First-principles data

PtPd9Ag2 (P4/mmm), neutral Ag-on-Pd antisite (site 2 of 4), 24-atom cell, from the pure elements
functional: r2SCAN
formation enthalpy: -0.11 eV

Zn₂NiSc₃ (No. 65)
functional: PET-OMat-S (machine-learned potential)
volume: 17.7 Å^3/atom

bcc molybdenum, sodium substitutional, 1-in-32 replacement
functional: PBEsol
remark: doubtful
substitutional energy: 3.16 eV

Ga₄In₂Te₅Se (No. 8)
functional: mTASK
electron effective mass m*: 0.37 m0

Ga₄InCuSe₈ (No. 111), selenium-site arsenic (next to 1 Cu and 2 Ga), 1-in-16 replacement
functional: r2SCAN
remark: doubtful
cell spin magnetic moment: 0.331 Bohr magnetons
max. atomic spin moment ms: 0.118 Bohr magnetons

Mo2SSe2Te (Cm), Sb substituting for Te (site 2 of 2), 1 in 4
functional: HSE06+D3(BJ)
substitutional energy: 1.33 eV

GaAl₃Zn₂Se₄S₄ (No. 16)
functional: MS1
volume: 22.5 Å^3/atom

Pt₃Ru₃MoTa (No. 187), platinum-site copper, 1-in-9 replacement
functional: TM
remark: doubtful: it includes the strain energy of another functional's geometry
substitutional energy: 0.97 eV

In₂Sb₂Se₃Te₃ (No. 1), tellurium-site sulfur (site 3 of 3), 1-in-9 replacement
functional: OFR2
remark: doubtful: the cells may differ in a second way, such as a distortion that only some of them made, so their differences needn't come from the stated change
D(E) averaged from about 0.4 eV below to about 0.4 eV above EF: 0.154 states/eV per atom

SrBiVO5 (P-1)
functional: HSE06
lattice parameter a: 5.874 Å
lattice parameter b: 7.117 Å
cell length c: 7.199 Å
mass per unit volume: 5.480 g/cm^3
average nearest-neighbor distance: 1.897 Å
average distance from Bi to its 5 nearest neighbors: 2.279 Å

SrGe2O5 (P-1)
functional: PBEsol
electron effective mass m*: 0.33 m0

CaAg5F8 (I-4), Cu substituting for Ag (4-fold site), 1 in 10
functional: WC
D(E) averaged from about 0.4 eV below to about 0.4 eV above EF: 0.294 states/eV per atom

Zn₂CdMg₃O₆ (No. 21), neutral zinc vacancy, 48-atom supercell, referenced to the pure elements
functional: r²SCAN+D3(BJ)-ATM
remark: doubtful: it includes the strain energy of another functional's geometry
formation enthalpy: 6.68 eV

Ir3PtGa4 (P4/mmm), Hg substituting for Ga (14-fold site), 1 in 16
functional: N12
D(E) averaged from about 0.4 eV below to about 0.4 eV above EF: 0.283 states/eV per atom

LaSeCl (No. 62)
functional: LDA
remark: doubtful: it includes the strain energy of another functional's geometry
formation energy: -2.36 eV atom⁻¹

Rh₄MgSr (No. 216), neutral strontium vacancy, 24-atom host supercell
functional: PBEsol
D(E) averaged from about 0.4 eV below to about 0.4 eV above EF: 1.188 states/eV per atom

CrNi5 (P4/mmm)
functional: r2SCAN
total magnetic moment per atom: 0.54 μB/atom

ZrPd2Zn2 (P4/mbm), (101) surface, 10.6 Å film
functional: PBEsol
D(E) averaged from about 0.2 eV below to about 0.2 eV above EF: 0.643 states/eV per atom

yttrium arsenate (No. 180)
functional: PBEsol
remark: doubtful
reciprocal of the direction-averaged inverse hole effective mass: 3.601 m0

Pb₃Mg₂S₃Se₂ (No. 8), neutral sulfur vacancy (site 1 of 3), 30-atom supercell, referenced to the pure elements
functional: PBEsol
formation enthalpy: 2.66 eV

SnSi₄C₃Ge₂ (No. 44)
functional: r²SCAN+rVV10
D(E) averaged from about 0.2 eV below to about 0.2 eV above EF: 0.145 states/eV per atom

RhRuZr₄ (No. 123), (101)-oriented surface, 9.4 Å thick
functional: r2SCAN
D(E) averaged from about 0.2 eV below to about 0.2 eV above EF: 0.798 states/eV per atom

MoTi₂Ge₆ (No. 21), (001)-oriented surface, 13.4 Å thick
functional: rMS-RPBEl
remark: doubtful: it includes the strain energy of another functional's geometry
surface energy γ: 1.56 J m⁻²

NiPd₂Sc₃ (No. 164)
functional: HSE06
remark: doubtful: it includes the strain energy of another functional's geometry
formation energy: -0.86 eV atom⁻¹

BiSc₄Te₃ (No. 47)
functional: OFR2
remark: doubtful: it includes the strain energy of another functional's geometry
formation energy: -1.10 eV atom⁻¹

Pb₂Li₂S₃ (No. 12)
functional: LDA
remark: doubtful: it relaxed to a cell whose proportions differ from the given one's by over 8%
formation energy: -0.99 eV atom⁻¹

AlGaIn₂As₄ (No. 160)
functional: mBJ
calculated maximum gap around the Fermi energy: 0.836 eV
calculated HOMO-LUMO gap: 0.836 eV

CoFe₂Ni₃ (No. 1)
functional: PBEsol
volume: 10.7 Å^3/atom

Ge11Si5 (P1), As substituting for Ge (site 1 of 11), 1 in 44
functional: r2SCAN
lattice parameter a: 3.962 Å
lattice parameter b: 6.873 Å
cell length c: 13.11 Å
⟨d⟩ from the doped site to its 4 NNs: 2.488 Å
change in average atomic volume: 0.382 %

Pt₅S₄Se₆ (No. 164), neutral interstitial platinum, 60-atom supercell, referenced to the pure elements
functional: r²SCAN+D3(BJ)
formation enthalpy: 1.62 eV

1T-titanium(IV) sulfide, titanium-site sodium, 1-in-9 replacement
functional: MACE-MPA-0+D3(BJ) (machine-learned potential)
substitutional energy: 3.97 eV

VSeSH (No. 6)
functional: optB88-vdW
calculated VBM–CBM gap: 0.91 eV